compound & space group & theory & remark & result \\
\hline
MgMnTi(PO$_4$)$_3$ & Cc & PBEsol+U & signs depend on the cell's orientation & piezoelectric stress coefficient (e11) -0.17 C/m²; piezoelectric stress coefficient (e12) -0.17 C/m²; piezoelectric stress coefficient (e13) -0.07 C/m²; piezoelectric stress coefficient (e15) 0.16 C/m²; piezoelectric stress coefficient (e24) 0.13 C/m²; piezoelectric stress coefficient (e26) -0.15 C/m² \\
vanadium dioxide & P1 & r²SCAN+U and HSE06 & signs depend on the cell's orientation & piezoelectric stress coefficient (e21) 0.27 C/m²; piezoelectric stress coefficient (e22) -0.24 C/m²; piezoelectric stress coefficient (e23) 0.74 C/m²; piezoelectric stress coefficient (e24) 0.11 C/m²; piezoelectric stress coefficient (e25) 0.13 C/m²; piezoelectric stress coefficient (e26) -0.72 C/m² \\
lutetium carbodiimide & R32 & DFT (r2SCAN) & signs depend on the cell's orientation & piezoelectric stress coefficient (e11) 0.03 C/m²; piezoelectric stress coefficient (e14) 0.04 C/m² \\
CoMnP$_2$O$_7$ & P1 & r²SCAN+U and HSE06 & signs depend on the cell's orientation & piezoelectric stress coefficient (e11) 0.17 C/m²; piezoelectric stress coefficient (e12) -0.38 C/m²; piezoelectric stress coefficient (e13) 0.50 C/m²; piezoelectric stress coefficient (e14) 0.01 C/m²; piezoelectric stress coefficient (e15) -0.02 C/m²; piezoelectric stress coefficient (e16) -0.29 C/m² \\
GaAlTeS & P3m1 & r²SCAN+rVV10 and r²SCAN & signs depend on the cell's orientation & piezoelectric stress coefficient (e15) 0.00 C/m²; piezoelectric stress coefficient (e22) 0.19 C/m²; piezoelectric stress coefficient (e31) 0.01 C/m²; piezoelectric stress coefficient (e33) -0.06 C/m² \\
ullmannite-type BiIrS & - & DFT (r2SCAN) & signs depend on the cell's orientation & piezoelectric stress coefficient (e14) -0.04 C/m² \\
SnO & Pmn21 & r²SCAN+rVV10 and r²SCAN & signs depend on the cell's orientation & piezoelectric stress coefficient (e15) -0.06 C/m²; piezoelectric stress coefficient (e24) 0.25 C/m²; piezoelectric stress coefficient (e31) -0.30 C/m²; piezoelectric stress coefficient (e32) 0.17 C/m²; piezoelectric stress coefficient (e33) -0.73 C/m² \\
ZnInAlS$_4$ & I$\bar{4}$ & DFT (r2SCAN) & signs depend on the cell's orientation & piezoelectric stress coefficient (e14) 0.22 C/m²; piezoelectric stress coefficient (e15) 0.06 C/m²; piezoelectric stress coefficient (e31) 0.03 C/m²; piezoelectric stress coefficient (e36) 0.23 C/m² \\
DyNiBi & F$\bar{4}$3m & DFT (r2SCAN) & signs depend on the cell's orientation & piezoelectric stress coefficient (e14) 0.20 C/m² \\
Zn$_3$TeSe$_2$ & Cc & r²SCAN+rVV10 and r²SCAN & signs depend on the cell's orientation & piezoelectric stress coefficient (e11) 0.00 C/m²; piezoelectric stress coefficient (e12) 0.00 C/m²; piezoelectric stress coefficient (e13) -0.01 C/m²; piezoelectric stress coefficient (e15) 0.00 C/m²; piezoelectric stress coefficient (e24) 0.00 C/m²; piezoelectric stress coefficient (e26) 0.00 C/m² \\
manganese gallium selenide & I$\bar{4}$2m & r²SCAN and PBEsol+U & signs depend on the cell's orientation & piezoelectric stress coefficient (e14) -0.07 C/m²; piezoelectric stress coefficient (e36) -0.02 C/m² \\
AgGaGeSe$_4$ & I$\bar{4}$ & r²SCAN+rVV10 and r²SCAN & signs depend on the cell's orientation & piezoelectric stress coefficient (e14) -0.14 C/m²; piezoelectric stress coefficient (e15) -0.08 C/m²; piezoelectric stress coefficient (e31) 0.06 C/m²; piezoelectric stress coefficient (e36) -0.14 C/m² \\